First-principles data

Q: What does MACE-MPA-0 (machine-learned potential) give for a (1 0 0)-oriented GdVO3 surface (space group Pnma) (11.2-Å-thick slab) (remark: not the ground state)?
A: The surface energy is 1.3 J/m2.

Task: estimate the TM result for the point defect Ga(Ag)^× in Ag6InGa8 (space group R-3) (vs. pure elements, 30 atoms/cell) (remark: doubtful: it includes the strain energy of another functional's geometry).
Answer: formation energy 0.2 eV